## LaIr2AsSi (I4mm)
WC results
reflectance at 589 nm: 44.90 %
real part of the complex refractive index at 589 nm: 3.049
imaginary refractive index (589 nm): 2.396
real part of the complex refractive index at 193 nm: 2.099
imaginary refractive index (193 nm): 2.213

## cubic CaTiO₃
HSE06+BSE results
reflectance at 589 nm: 18.53 %
real part of the complex refractive index at 589 nm: 2.512
experiment: CaTiO3 (perovskite, optically isometric): refractive index 2.38 (at 589 nm, stabilised by a few per cent calcium aluminate in solid solution)

## CdHgOTe (I2₁2₁2₁), m/n superlattice, m = 1, n = 1
TASK results
reflectance at 589 nm: 29.21 %
real part of the complex refractive index at 589 nm: 3.101
imaginary refractive index (589 nm): 0.838
real part of the complex refractive index at 193 nm: 2.183
imaginary refractive index (193 nm): 1.261

## IrSnPb (P4/mmm), m/n superlattice, m = 2, n = 2
r2SCAN results
reflectance at 589 nm: 62.11 %
real part of the complex refractive index at 589 nm: 2.667
imaginary refractive index (589 nm): 3.835
real part of the complex refractive index at 193 nm: 1.351
imaginary refractive index (193 nm): 2.329

## HfTaSi (Pnma)
SG4 results
reflectance at 589 nm: 51.70 %
real part of the complex refractive index at 589 nm: 3.586
imaginary refractive index (589 nm): 2.944
real part of the complex refractive index at 193 nm: 1.974
imaginary refractive index (193 nm): 2.197

## TaVPd (P4mm), m/n superlattice, m = 1, n = 1
PBEsol results
reflectance at 589 nm: 58.75 %
imaginary refractive index (589 nm): 3.704
real part of the complex refractive index at 193 nm: 1.186
imaginary refractive index (193 nm): 2.570

## BaAu2Al2 (P4/nmm)
r2SCAN results
reflectance at 589 nm: 64.89 %
imaginary refractive index (589 nm): 3.798
imaginary refractive index (193 nm): 1.739

## NbNiPd (Pmmm), m/n superlattice, m = 1, n = 1
r2SCAN results
reflectance at 589 nm: 55.58 %
real part of the complex refractive index at 589 nm: 4.038
imaginary refractive index (589 nm): 3.313
real part of the complex refractive index at 193 nm: 1.161
imaginary refractive index (193 nm): 2.428

## Cr₈InGa (P4/n), m/n superlattice, m = 2, n = 2
r²SCAN-L results
reflectance at 589 nm: 64.78 %
real part of the complex refractive index at 589 nm: 4.859
imaginary refractive index (589 nm): 4.568
real part of the complex refractive index at 193 nm: 1.533
imaginary refractive index (193 nm): 2.444

## Zn₂VSe₂S₂ (C2), m/n superlattice, m = 1, n = 1
optPBE-vdW results
reflectance at 589 nm: 31.15 %
real part of the complex refractive index at 589 nm: 3.423
imaginary refractive index (589 nm): 0.570
real part of the complex refractive index at 193 nm: 2.154
imaginary refractive index (193 nm): 1.365

## W₃Sn (Pm3̄n)
PBEsol results
reflectance at 589 nm: 54.93 %
real part of the complex refractive index at 589 nm: 4.370
real part of the complex refractive index at 193 nm: 1.785
imaginary refractive index (193 nm): 2.235

## Zr₂Nb₂AlGa (P4mm), m/n superlattice, m = 1, n = 1
r2SCAN results
reflectance at 589 nm: 48.18 %
real part of the complex refractive index at 589 nm: 2.983
imaginary refractive index (589 nm): 2.676
real part of the complex refractive index at 193 nm: 1.755
imaginary refractive index (193 nm): 1.771